compound  space group  case  method  remark  result  measured
tetragonal Al4CoCu2  P4/mmm, No. 123  -  DFT (r2SCAN)  -  lattice constant a 4.063 Å; unit cell dimension c 5.757 Å; mass per unit volume 5.135 g cm⁻³; mean nearest-neighbour distance 2.483 Å  -
monoclinic SnZrS3Se  Cm, No. 8  -  r²SCAN+D3(BJ)  -  lattice constant a 24.74 Å; b lattice parameter 3.686 Å; unit cell dimension c 6.479 Å; mass per unit volume 4.457 g cm⁻³; mean nearest-neighbour distance 2.573 Å; ∠(a, c) of the conventional cell 103.7 °  -
monoclinic Ga3InTe2Se2  Cm, No. 8  -  HSE06+D3  -  lattice constant a 17.27 Å; b lattice parameter 3.979 Å; unit cell dimension c 6.900 Å; mass per unit volume 5.213 g cm⁻³; mean nearest-neighbour distance 2.547 Å; ∠(a, c) of the conventional cell 97.97 °  -
trigonal TiHfS2Se2  P-3m1, No. 164  under biaxial strain of -1% in the (0001) plane  r²SCAN+D3(BJ)  -  lattice constant a 3.549 Å; unit cell dimension c 11.90 Å; mass per unit volume 5.739 g cm⁻³; mean nearest-neighbour distance 2.538 Å; minimum first-shell distance around Hf 2.622 Å; distance from Hf to its farthest first-shell neighbor 2.622 Å  -
hexagonal ScYLa2O6  P-6m2, No. 187  ε_[0001] = -2%, uniaxial  hybrid DFT (HSE06)  -  lattice constant a 6.075 Å; unit cell dimension c 6.029 Å; mass per unit volume 4.375 g cm⁻³; mean nearest-neighbour distance 2.244 Å; minimum first-shell distance around Sc 2.197 Å; distance from Sc to its farthest first-shell neighbor 2.197 Å  -
trigonal Zn2Au2LaCd  P-3m1, No. 164  ε_[11-20] = +0.75%, uniaxial  DFT (r2SCAN)  -  lattice constant a 4.503 Å; unit cell dimension c 7.058 Å; mass per unit volume 10.34 g cm⁻³; mean nearest-neighbour distance 2.767 Å; minimum first-shell distance around La 3.249 Å; distance from La to its farthest first-shell neighbor 3.529 Å  -
cubic Ni5CoO8  F-43m, No. 216  under biaxial strain of +1% in the (111) plane  DFT-PBEsol  doubtful  lattice constant a 8.064 Å; mass per unit volume 6.086 g cm⁻³; mean nearest-neighbour distance 1.891 Å; minimum first-shell distance around Ni 1.876 Å; distance from Ni to its farthest first-shell neighbor 1.954 Å; (111) out-of-plane strain -1.055 %  -
ZrMoWO8  Cm  -0.75% uniaxial strain along [010]  DFT-PBEsol  -  lattice constant a 9.741 Å; b lattice parameter 5.974 Å; unit cell dimension c 6.397 Å; mass per unit volume 4.516 g cm⁻³; mean nearest-neighbour distance 1.809 Å; minimum first-shell distance around O 1.759 Å  -
monoclinic TaLaBa2O6  C2/m, No. 12  ε_[100] = -0.5%, uniaxial  DFT (r2SCAN)  -  lattice constant a 10.48 Å; b lattice parameter 6.099 Å; unit cell dimension c 6.163 Å; mass per unit volume 7.098 g cm⁻³; mean nearest-neighbour distance 2.182 Å; minimum first-shell distance around La 2.383 Å  -
orthorhombic AlIn3P2Sb2  Amm2, No. 38  ε_[100] = -2%, uniaxial  DFT (r2SCAN)  -  lattice constant a 4.259 Å; b lattice parameter 8.620 Å; unit cell dimension c 12.40 Å; mass per unit volume 4.939 g cm⁻³; mean nearest-neighbour distance 2.565 Å; minimum first-shell distance around P 2.442 Å  -
CdHg4S2Se3  Imm2  -  DFT (r2SCAN)  -  lattice constant a 4.309 Å; b lattice parameter 4.310 Å; unit cell dimension c 30.25 Å; mass per unit volume 7.187 g cm⁻³; mean nearest-neighbour distance 2.622 Å  -
trigonal W2SSe2Te  P3m1, No. 156  under biaxial strain of +0.8% in the (0001) plane  HSE06+D3  -  lattice constant a 3.312 Å; unit cell dimension c 13.22 Å; mass per unit volume 9.058 g cm⁻³; mean nearest-neighbour distance 2.516 Å; minimum first-shell distance around W 2.424 Å; distance from W to its farthest first-shell neighbor 2.684 Å  -
TiAgAl3  P3m1  -  DFT (r2SCAN)  -  lattice constant a 4.335 Å; unit cell dimension c 5.535 Å; mass per unit volume 4.362 g cm⁻³; mean nearest-neighbour distance 2.630 Å; minimum first-shell distance around Al 2.574 Å; distance from Al to its farthest first-shell neighbor 3.106 Å  -
rhombohedral AlZn3ScO6  R3m, No. 160  under 4.5 GPa  DFT (r2SCAN)  -  lattice constant a 3.194 Å; unit cell dimension c 40.91 Å; mass per unit volume 5.016 g cm⁻³; mean nearest-neighbour distance 1.930 Å; minimum first-shell distance around Al 1.844 Å; distance from Al to its farthest first-shell neighbor 1.875 Å  -
Ta3Rh5  Cmmm  -1.2% biaxial strain in the (010) plane  DFT (r2SCAN)  -  lattice constant a 7.484 Å; b lattice parameter 8.239 Å; unit cell dimension c 3.916 Å; mass per unit volume 14.54 g cm⁻³; mean nearest-neighbour distance 2.656 Å; minimum first-shell distance around Ta 2.613 Å  -
monoclinic Sn2HfS2Se4  Cm, No. 8  ε_[010] = +1.6%, uniaxial  HSE06+D3  -  lattice constant a 14.28 Å; b lattice parameter 3.794 Å; unit cell dimension c 8.909 Å; mass per unit volume 5.703 g cm⁻³; mean nearest-neighbour distance 2.625 Å; minimum first-shell distance around Sn 2.592 Å  -
MnAlB  C2/m  +2.4% biaxial strain in the (001) plane  DFT (r2SCAN)  -  lattice constant a 7.712 Å; b lattice parameter 2.998 Å; unit cell dimension c 5.494 Å; mass per unit volume 4.851 g cm⁻³; mean nearest-neighbour distance 1.987 Å; minimum first-shell distance around Al 2.176 Å  -
orthorhombic MoO3  Cmcm, No. 63  ε_[010] = -0.5%, uniaxial  r²SCAN+rVV10  -  lattice constant a 3.750 Å; b lattice parameter 13.89 Å; unit cell dimension c 3.735 Å; mass per unit volume 4.915 g cm⁻³; mean nearest-neighbour distance 1.793 Å; minimum first-shell distance around Mo 1.669 Å  unstrained MoO3 (molybdite, Pnma): density 4.72 g/cm³
trigonal Co2Ag2In3Sb3  P3m1, No. 156  under 4 GPa  DFT (r2SCAN)  -  lattice constant a 4.149 Å; unit cell dimension c 13.62 Å; mass per unit volume 8.531 g cm⁻³; mean nearest-neighbour distance 2.634 Å; minimum first-shell distance around Ag 2.636 Å; distance from Ag to its farthest first-shell neighbor 3.248 Å  -
thiourea (CH4N2S) phase VI  -  under 4 GPa  r²SCAN+D3(BJ)  -  lattice constant a 6.531 Å; b lattice parameter 23.99 Å; unit cell dimension c 5.358 Å; mass per unit volume 1.807 g cm⁻³; mean nearest-neighbour distance 1.139 Å; minimum first-shell distance around S 1.700 Å  -
Mg2Cd3S3Se2  R3m  -  hybrid DFT (HSE06)  -  lattice constant a 4.169 Å; unit cell dimension c 51.26 Å; mass per unit volume 4.131 g cm⁻³; mean nearest-neighbour distance 2.537 Å  -
TaV3Cu2  Pm  -  DFT (r2SCAN)  -  lattice constant a 3.978 Å; b lattice parameter 3.261 Å; unit cell dimension c 6.579 Å; mass per unit volume 9.405 g cm⁻³; mean nearest-neighbour distance 2.572 Å  -
rhombohedral ZnPdCo2Sc4  R-3m, No. 166  ferromagnetic  DFT-PBEsol  -  lattice constant a 4.493 Å; unit cell dimension c 22.10 Å; mass per unit volume 6.053 g cm⁻³; mean nearest-neighbour distance 2.750 Å  -
CuInGa4Se8  P-42m  -  DFT-PBEsol  -  lattice constant a 5.466 Å; unit cell dimension c 11.27 Å; mass per unit volume 5.370 g cm⁻³; mean nearest-neighbour distance 2.443 Å  -
tetragonal Cu2Ni5Ti  I4/mmm, No. 139  under biaxial strain of +0.8% in the (001) plane  DFT (r2SCAN)  -  lattice constant a 3.625 Å; unit cell dimension c 13.63 Å; mass per unit volume 8.685 g cm⁻³; mean nearest-neighbour distance 2.479 Å; minimum first-shell distance around Ti 2.499 Å; distance from Ti to its farthest first-shell neighbor 2.563 Å  -
orthorhombic Ga3InPNAs2  Pmm2, No. 25  -  DFT (r2SCAN)  -  lattice constant a 3.844 Å; b lattice parameter 3.846 Å; unit cell dimension c 10.84 Å; mass per unit volume 5.377 g cm⁻³; mean nearest-neighbour distance 2.308 Å  -
Sn3Ge5  R3m  -  DFT (r2SCAN)  -  lattice constant a 4.250 Å; unit cell dimension c 42.07 Å; mass per unit volume 5.446 g cm⁻³; mean nearest-neighbour distance 2.555 Å  -
rhombohedral ZnBe3Te3S  R3m, No. 160  Cm ordering, 50% unlike pairs  hybrid DFT (HSE06)  -  lattice constant a 7.884 Å; unit cell dimension c 9.644 Å; mass per unit volume 4.861 g cm⁻³; mean nearest-neighbour distance 2.309 Å  -
Sr2Ti2O5  Pmmm  -  DFT-PBEsol  -  lattice constant a 3.817 Å; b lattice parameter 3.930 Å; unit cell dimension c 7.840 Å; mass per unit volume 4.955 g cm⁻³; mean nearest-neighbour distance 2.094 Å  -
monoclinic KSe3  C2, No. 5  -  DFT-PBEsol  -  lattice constant a 12.59 Å; b lattice parameter 6.279 Å; unit cell dimension c 6.407 Å; mass per unit volume 3.621 g cm⁻³; mean nearest-neighbour distance 2.584 Å; ∠(a, c) of the conventional cell 91.56 °  -
monoclinic SnSc6GeS4  C2/m, No. 12  ε_[010] = +2%, uniaxial  DFT (r2SCAN)  -  lattice constant a 20.02 Å; b lattice parameter 3.805 Å; unit cell dimension c 6.537 Å; mass per unit volume 4.160 g cm⁻³; mean nearest-neighbour distance 2.648 Å; minimum first-shell distance around Ge 2.715 Å  -
tetragonal Cu2AgSbS4  I-42m, No. 121  -  DFT (r2SCAN)  -  lattice constant a 5.575 Å; unit cell dimension c 10.72 Å; mass per unit volume 4.835 g cm⁻³; mean nearest-neighbour distance 2.344 Å  -